Calculated properties

Within rev-vdW-DF2 on r2SCAN+rVV10 geometries, the reaction Ge-Se + HCl → Ge-Cl + H-Se of one molecule with one Ge-Se bond in amorphous GeSe (at one 2.55 Å bond picked for a low transition state, with the attacked Ge bonded to 2 Se, and the leaving Se to 2 Ge at an angle of 107° to the bond) (remark: barely checked against measurements; a learned potential made the glass; probably about 0.2 eV too low, to judge by coupled cluster on molecules; the attacked bond doesn't fully break) is found to have an E_TS (vs. free gas + empty glass) of 0.30 eV and an activation energy E_a from the lowest-energy pre-reaction state at the bond of 0.27 eV.
Within HSE06-D3(BJ)//r2SCAN+rVV10 with a ωB97M-V cluster correction, the etch step (*O)3Si(OH) + HF(g) + HF(g) → (*O)3SiF + HF(g) + H2O(g) (HF replacing OH, with a second HF as the proton's relay) on α-quartz SiO2(10-10) with 7.6 vicinal silanols per nm² (1.31 nm² cell) (remark: r2SCAN+rVV10 missed its lab check on barriers) is found to have a saddle-point energy relative to the separated-reactant asymptote of -0.02 eV.
Within PBE0-D3(BJ) on r2SCAN+rVV10 geometries, the reaction Si-Si + CH3OH → Si-OCH3 + H-Si of one molecule with one Si-Si bond in a-SiC:H (42 at.% H, Si40C44H60) (at one 2.38 Å bond picked as typical, with the attacked Si bonded to 3 C and 1 Si, and the leaving Si to 3 C and 1 Si at angles of 97°, 109° and 115° to the bond) (remark: barely checked against measurements; the glass is a bond-switching model; other bonds change too; probably about 0.2 eV too low, to judge by coupled cluster on molecules) is found to have an E_TS (vs. free gas + empty glass) of 2.65 eV and an activation energy E_a from the lowest-energy pre-reaction state at the bond of 3.29 eV.
Within r2SCAN+rVV10, the reaction Si-OH + CH3OH → Si-OCH3 + H2O of one molecule with one Si-OH bond in a-SiO2 (1 OH per 6 Si, Si36O75H6 supercell) (lowest found in a search over such bonds) (remark: barely checked against measurements; the glass is a bond-switching model; probably about 0.2 eV too low, to judge by coupled cluster on molecules) is found to have an E_TS (vs. free gas + empty glass) of 0.43 eV.